Crystal, Space group, Case, Theory, Remark, Result
tetragonal InScN2, No. 123, "(110) slab, 9.1 Å slab", PBE, -, valence band maximum below the vacuum level 3.78 eV
1H-AlCaSi, -, "(11-20) slab, 8.4 Å slab", PBEsol, doubtful: it includes the strain energy of another functional's geometry, surface energy per unit area 1.14 J/m²
orthorhombic AgCa, No. 63, "neutral missing Ca atom, supercell of 24 atoms, under silver-rich conditions", PBE, doubtful: it includes the strain energy of another functional's geometry, formation energy E_f 1.16 eV
Ni3Fe, -, "(111) film, about 10 Å thick, with Pt for the outermost Ni", revPBE, doubtful, spin polarization P close to the Fermi level -54.48 %
monoclinic Sn3HfS4Se4, No. 6, -, PBE+D3(BJ), -, conduction-band effective mass 0.49 mₑ
cubic NbHf3N4, No. 221, "S substituting for N (next to 6 Hf), 1 in every 16 substituted", LDA, -, N(E) within ~0.4 eV of EF 0.383 states/eV per atom
zinc-blende SiGe, F-43m, "(110) surface, 13.9 Å film, hydrogen-capped", r2SCAN, -, valence band maximum below the vacuum level 4.56 eV
tetragonal AlKF4, No. 127, "neutral F self-interstitial, supercell size: 24 atoms, reference: pure elements", r2SCAN, doubtful: it includes the strain energy of another functional's geometry, formation energy E_f 0.98 eV